Computed values

With r²SCAN, we obtain for Mo on AlN(0001) an interfacial energy of 2.92 J/m2.
Calculations on YB12 on CdZnTe2(001) with r²SCAN yield an interfacial energy of 1.59 J/m2.